First-principles data

1. cubic Nb (No. 229), Ru_{Nb}–V_{Nb} center, in the energetically most favorable arrangement on its migration route: RPBE (remark: the same calculation in PBEsol missed its lab check) lowest eigenvalue of the elastic dipole tensor (positive for lattice expansion) -13.8 eV, P2, elastic dipole tensor eigenvalue with P1 ≤ P2 ≤ P3 (positive for expansion) -13.8 eV, highest principal component of the elastic dipole tensor, P_max (positive for expansion of the host) -12.9 eV
2. hexagonal La2O3, N_{O}–Zr_{La} center, ground-state configuration in each charge state: DFT-r2SCAN (remark: the supercell may bias an open shell's anisotropy; not checked against measurements) minimum eigenvalue of the elastic dipole tensor P(q = +3), electron chemical potential at the VBM (positive for a defect that expands the host) -1.1 eV, median eigenvalue of Pij for q = +3 and EF = Ev (positive = lattice expansion) 1.2 eV, largest principal value of the elastic dipole tensor in charge state +3 with the Fermi level at the VBM (positive for lattice expansion) 5.6 eV
3. diamond-cubic Ge (No. 227), V_{Ge}–V_{Ge} center, ground-state configuration in each charge state: DD-r2SCAN (remark: the spin is unsure) minimum eigenvalue of the elastic dipole tensor P(q = -2), electron chemical potential at the VBM (positive for a defect that expands the host) -15.4 eV, median eigenvalue of Pij for q = -2 and EF = Ev (positive = lattice expansion) -15.4 eV, largest principal value of the elastic dipole tensor in charge state -2 with the Fermi level at the VBM (positive for lattice expansion) -8.8 eV
4. monoclinic HfO2 (No. 14), N_{O}–S_{O} center, ground-state configuration in each charge state: DFT-r2SCAN (remark: not checked against measurements) minimum eigenvalue of the elastic dipole tensor P(q = -1), electron chemical potential at the VBM (positive for a defect that expands the host) 0.0 eV, median eigenvalue of Pij for q = -1 and EF = Ev (positive = lattice expansion) 11.9 eV, largest principal value of the elastic dipole tensor in charge state -1 with the Fermi level at the VBM (positive for lattice expansion) 24.3 eV
5. cubic Y2O3 (No. 206), Ge_{Y}–Hf_{Y} center, ground-state configuration in each charge state: DFT-r2SCAN (remark: the supercell may bias an open shell's anisotropy; not checked against measurements) minimum eigenvalue of the elastic dipole tensor P(q = -1), electron chemical potential at the VBM (positive for a defect that expands the host) -6.3 eV, median eigenvalue of Pij for q = -1 and EF = Ev (positive = lattice expansion) 2.3 eV, largest principal value of the elastic dipole tensor in charge state -1 with the Fermi level at the VBM (positive for lattice expansion) 4.3 eV
6. monoclinic ZrO2, F_{O}–Y_{Zr} center, ground-state configuration in each charge state: DFT-HSE06 (remark: not checked against measurements) minimum principal component of the elastic dipole tensor for q = 0 (positive = expansive) 5.0 eV, median of the three elastic dipole tensor eigenvalues for the defect with charge 0 (positive when the crystal tends to expand) 8.1 eV, largest principal value of the elastic dipole tensor in charge state 0 (positive for lattice expansion) 11.6 eV
7. periclase (MgO), point defect Re_{Mg}, ground-state configuration in each charge state: DD-r2SCAN (remark: the supercell may bias an open shell's anisotropy; not checked against measurements) minimum principal component of the elastic dipole tensor for q = 0 (positive = expansive) 3.6 eV, median of the three elastic dipole tensor eigenvalues for the defect with charge 0 (positive when the crystal tends to expand) 3.6 eV, largest principal value of the elastic dipole tensor in charge state 0 (positive for lattice expansion) 5.7 eV
8. 4H-SiC, Mg_{Si}–Si_{C} center, ground-state configuration in each charge state: DFT-HSE06 (remark: not checked against measurements) minimum eigenvalue of the elastic dipole tensor P(q = -1), electron chemical potential at the VBM (positive for a defect that expands the host) 17.3 eV, median eigenvalue of Pij for q = -1 and EF = Ev (positive = lattice expansion) 35.1 eV, largest principal value of the elastic dipole tensor in charge state -1 with the Fermi level at the VBM (positive for lattice expansion) 35.1 eV
9. alpha-Al2O3, Ge_{Al}–V_{Al} center, ground-state configuration in each charge state: DFT-r2SCAN (remark: the supercell may bias an open shell's anisotropy; not checked against measurements) minimum eigenvalue of the elastic dipole tensor P(q = -1), electron chemical potential at the VBM (positive for a defect that expands the host) 4.2 eV, median eigenvalue of Pij for q = -1 and EF = Ev (positive = lattice expansion) 6.0 eV, largest principal value of the elastic dipole tensor in charge state -1 with the Fermi level at the VBM (positive for lattice expansion) 7.4 eV
10. ZnTe (F-43m), P on Te's site next to a vacancy of Te, in its lowest form at each charge: DFT-r2SCAN (remark: not checked against measurements) minimum eigenvalue of the elastic dipole tensor P(q = +1), electron chemical potential at the VBM (positive for a defect that expands the host) 1.2 eV, median eigenvalue of Pij for q = +1 and EF = Ev (positive = lattice expansion) 1.2 eV, largest principal value of the elastic dipole tensor in charge state +1 with the Fermi level at the VBM (positive for lattice expansion) 2.4 eV
11. diamond cubic Si (Fd-3m), Se on Si's site next to interstitial F, in its lowest form at each charge: DFT-r2SCAN minimum principal component of the elastic dipole tensor for q = 0 (positive = expansive) 2.9 eV, median of the three elastic dipole tensor eigenvalues for the defect with charge 0 (positive when the crystal tends to expand) 5.1 eV, largest principal value of the elastic dipole tensor in charge state 0 (positive for lattice expansion) 19.2 eV
12. wurtzite GaN (No. 186), Ca_{Ga}–Mg_{Ga} center, ground-state configuration in each charge state: DFT-r2SCAN (remark: not checked against measurements) minimum principal component of the elastic dipole tensor for q = 0 (positive = expansive) 13.5 eV, median of the three elastic dipole tensor eigenvalues for the defect with charge 0 (positive when the crystal tends to expand) 15.8 eV, largest principal value of the elastic dipole tensor in charge state 0 (positive for lattice expansion) 20.2 eV